Crystal & Symmetry & System & Method & Remark & Result \\
\hline
bixbyite indium oxide & Ia$\bar{3}$ & point defect Pt$_\text{In}$, S$_6$-symmetry In site, charge +2, N↑ − N↓ = 1, free carriers not scattering phonons, 1e20 cm⁻³ defects & r2SCAN + T-matrix and Boltzmann transport & this method missed its lab check on dopants that give free carriers; the defect's scattering is probably a little low; leaves out scattering by the defect's spin or reorientation; sensitive to a small gap between the defect's levels & average inverse phonon lifetime due to defects at 0.5 THz 0.039 ns⁻¹; average inverse phonon lifetime due to defects at 1 THz 0.51 ns⁻¹; average inverse phonon lifetime due to defects at 1.5 THz 2.2 ns⁻¹; average inverse phonon lifetime due to defects at 2 THz 6.8 ns⁻¹; average inverse phonon lifetime due to defects at 3 THz 25 ns⁻¹; average inverse phonon lifetime due to defects at 4 THz 48 ns⁻¹ \\
wurtzite ZnO & - & K on Zn's site, charge -1, no free-carrier scattering, 1e20 defects/cm³ & r2SCAN + T-matrix and Boltzmann transport & this method missed its lab check on dopants that give free carriers; the defect's scattering is probably a little low; the longest shear waves are probably too slow & average inverse phonon lifetime due to defects at 0.5 THz 0.11 ns⁻¹; average inverse phonon lifetime due to defects at 1 THz 1.5 ns⁻¹ \\
β-gallium oxide & C2/m & point defect Cr$_\text{Ga}$, octahedral Ga site, charge state +1, 2 unpaired electrons, no free-carrier scattering, 1×10²⁰ cm⁻³ & HSE06 (partly with r2SCAN force constants) + T-matrix and Boltzmann transport & the same calculation in r2SCAN missed its lab check on dopants that give free carriers; the defect's scattering is probably a little low; leaves out scattering by the defect's spin or reorientation; the change in the bonds probably reaches beyond the atoms calculated; the longest shear waves are probably too slow & average inverse phonon lifetime due to defects at 1 THz 1.2 ns⁻¹ \\
diamond (carbon) & - & point defect Ba$_\text{C}$, q = -2, n$_{def}$ = 1 × 10²⁰ cm⁻³, no scattering by free carriers & PBEsol (partly with r2SCAN force constants) + T-matrix and Boltzmann transport & the same calculation in r2SCAN missed its lab check on dopants that give free carriers; from a small supercell, whose images affect the defect strongly & average inverse phonon lifetime due to defects at 4 THz 220 ns⁻¹; average inverse phonon lifetime due to defects at 6 THz 93 ns⁻¹; average inverse phonon lifetime due to defects at 8 THz 48 ns⁻¹; average inverse phonon lifetime due to defects at 12 THz 68 ns⁻¹; average inverse phonon lifetime due to defects at 16 THz 150 ns⁻¹; average inverse phonon lifetime due to defects at 24 THz 180 ns⁻¹ \\
zinc blende gallium arsenide & - & point defect Au$_\text{i}$, q = +1, n$_{def}$ = 1 × 10²⁰ cm⁻³, no scattering by free carriers & PBEsol (partly with r2SCAN force constants) + T-matrix and Boltzmann transport & the same calculation in r2SCAN missed its lab check on dopants that give free carriers; the defect's scattering is probably a little low; rough, as an atom is too loosely held to be harmonic & average inverse phonon lifetime due to defects at 0.5 THz 0.25 ns⁻¹; average inverse phonon lifetime due to defects at 1 THz 26 ns⁻¹; average inverse phonon lifetime due to defects at 1.5 THz 77 ns⁻¹; average inverse phonon lifetime due to defects at 2 THz 80 ns⁻¹; average inverse phonon lifetime due to defects at 3 THz 65 ns⁻¹; average inverse phonon lifetime due to defects at 4 THz 120 ns⁻¹ \\
ZnInGaO$_4$ (indium gallium zinc oxide) & R3m & point defect Co$_\text{Zn}$, ordered supercell, q = 0, 3 unpaired spins, defect density 1e20 cm⁻³ & HSE06 (partly with r2SCAN force constants) + T-matrix and Boltzmann transport & the same calculation in r2SCAN missed its lab check; leaves out scattering by the defect's spin or reorientation; the real, disordered material conducts heat much less well & average inverse phonon lifetime due to defects at 0.5 THz 0.00024 ns⁻¹; average inverse phonon lifetime due to defects at 1 THz 0.0050 ns⁻¹; average inverse phonon lifetime due to defects at 1.5 THz 0.034 ns⁻¹; average inverse phonon lifetime due to defects at 2 THz 0.11 ns⁻¹; average inverse phonon lifetime due to defects at 3 THz 3.0 ns⁻¹; average inverse phonon lifetime due to defects at 4 THz 3.7 ns⁻¹ \\
zinc-blende GeSi & F-43m & Cd on Si's site, ordered model, charge -2, no free-carrier scattering, 1e20 defects/cm³ & PBEsol (partly with r2SCAN force constants) + T-matrix and Boltzmann transport & the same calculation in r2SCAN missed its lab check on dopants that give free carriers; the real, disordered material conducts heat much less well & average inverse phonon lifetime due to defects at 0.5 THz 0.048 ns⁻¹; average inverse phonon lifetime due to defects at 1 THz 1.4 ns⁻¹; average inverse phonon lifetime due to defects at 1.5 THz 210 ns⁻¹; average inverse phonon lifetime due to defects at 2 THz 57 ns⁻¹; average inverse phonon lifetime due to defects at 3 THz 84 ns⁻¹; average inverse phonon lifetime due to defects at 4 THz 74 ns⁻¹ \\
ZnTe (zinc telluride) & F$\bar{4}$3m & point defect Si$_\text{Zn}$, uncharged, Si shifted off its lattice site, akin to an interstitial next to a vacancy, 1E20 defects per cm³ & HSE06 (partly with r2SCAN force constants) + T-matrix and Boltzmann transport & the same calculation in r2SCAN missed its lab check & average inverse phonon lifetime due to defects at 0.5 THz 0.20 ns⁻¹; average inverse phonon lifetime due to defects at 1 THz 6.5 ns⁻¹; average inverse phonon lifetime due to defects at 1.5 THz 53 ns⁻¹; average inverse phonon lifetime due to defects at 2 THz 65 ns⁻¹ \\
zinc blende boron nitride & - & point defect Si$_\text{i}$, q = +2, n$_{def}$ = 1 × 10²⁰ cm⁻³, no scattering by free carriers & r2SCAN + T-matrix and Boltzmann transport & this method missed its lab check on dopants that give free carriers; the defect's scattering is probably a little low & average inverse phonon lifetime due to defects at 3 THz 16 ns⁻¹; average inverse phonon lifetime due to defects at 4 THz 310 ns⁻¹; average inverse phonon lifetime due to defects at 6 THz 180 ns⁻¹; average inverse phonon lifetime due to defects at 8 THz 260 ns⁻¹; average inverse phonon lifetime due to defects at 12 THz 280 ns⁻¹; average inverse phonon lifetime due to defects at 16 THz 230 ns⁻¹ \\
4H-silicon carbide & - & point defect Zn$_\text{i}$, polytype 4H, charge state 0, defect conc. 1E20/cm³ & PBEsol (partly with r2SCAN force constants) + T-matrix and Boltzmann transport & the same calculation in r2SCAN missed its lab check; from a small supercell, whose images affect the defect strongly & average inverse phonon lifetime due to defects at 2 THz 1.4 ns⁻¹; average inverse phonon lifetime due to defects at 3 THz 74 ns⁻¹; average inverse phonon lifetime due to defects at 4 THz 200 ns⁻¹; average inverse phonon lifetime due to defects at 6 THz 120 ns⁻¹; average inverse phonon lifetime due to defects at 8 THz 120 ns⁻¹; average inverse phonon lifetime due to defects at 12 THz 97 ns⁻¹ \\
ZB indium arsenide & - & point defect Mo$_\text{In}$, 1 × 10^20 defects per cm^3, each with charge +1 and 2 unpaired electrons, no phonon scattering by free carriers & PBEsol (partly with r2SCAN force constants) + T-matrix and Boltzmann transport & the same calculation in r2SCAN missed its lab check on dopants that give free carriers; the defect's scattering is probably a little low; leaves out scattering by the defect's spin or reorientation; the host's gap nearly or wholly closes in this functional & average inverse phonon lifetime due to defects at 0.5 THz 0.075 ns⁻¹; average inverse phonon lifetime due to defects at 1 THz 4.8 ns⁻¹; average inverse phonon lifetime due to defects at 1.5 THz 41 ns⁻¹; average inverse phonon lifetime due to defects at 2 THz 51 ns⁻¹ \\
wurtzite GaN & P63mc & B on N's site, charge -1, 1 unpaired electron, no free-carrier scattering, 1e20 defects/cm³ & r2SCAN + T-matrix and Boltzmann transport & this method missed its lab check on dopants that give free carriers; the defect's scattering is probably a little low; leaves out scattering by the defect's spin or reorientation; the change in the bonds probably reaches beyond the atoms calculated & average inverse phonon lifetime due to defects at 1 THz 0.44 ns⁻¹; average inverse phonon lifetime due to defects at 1.5 THz 2.5 ns⁻¹; average inverse phonon lifetime due to defects at 2 THz 9.0 ns⁻¹; average inverse phonon lifetime due to defects at 3 THz 60 ns⁻¹; average inverse phonon lifetime due to defects at 4 THz 70 ns⁻¹; average inverse phonon lifetime due to defects at 6 THz 40 ns⁻¹ \\